Calculated properties

According to WC, a (11-20) slab of CdSiN2 (space group R3m) (7.8-Å-thick slab) has a calculated bandgap of 0.54 eV.